Within HSE06, orthorhombic ordered In0.8Al0.2P0.6Sb0.4 (space group Imm2) (pressure: 8 GPa) is found to have an atomic volume of 25.2 Å^3/atom. orthorhombic ordered GaAs0.5Sb0.5 (space group Pmm2) was studied in r2SCAN, where its atomic volume equals 25.7 Å^3/atom. orthorhombic V3C2N (space group Immm) (biaxially strained by +0.5% in the (001) plane) was studied in MACE-MPA-0 (machine-learned potential), where its atomic volume equals 9.0 Å^3/atom. orthorhombic ordered ScGa0.5Al0.5 (space group Pmma) was studied in r2SCAN, where its atomic volume equals 18.9 Å^3/atom. Within AM05, orthorhombic BaCu2HfS4 (space group I222) ([100] axis strained uniaxially by +1.2%) is found to have an atomic volume of 23.1 Å^3/atom. Within HISS, Ba3Sr (space group Cmmm) is found to have an atomic volume of 65.4 Å^3/atom. A15 Mo3Sn (space group Pm-3n) was studied in SG4, where its atomic volume equals 16.3 Å^3/atom. Within Stillinger-Weber (force field), Zn2STe (space group P3m1) (+1.5% uniaxial strain along [0001]) is found to have an atomic volume of 24.5 Å^3/atom. Within PBEsol, Ti2In2N (space group R-3m) is found to have an atomic volume of 16.1 Å^3/atom. monoclinic AgGaSe2O8 (space group C2/m) was studied in r2SCAN, where its atomic volume equals 13.3 Å^3/atom. Within PBEsol, rhombohedral KBiSSe (space group R3m) is found to have an atomic volume of 28.1 Å^3/atom. trigonal SnGe5 (space group P3m1) (pressure: 6 GPa) was studied in PBEsol, where its atomic volume equals 22.8 Å^3/atom.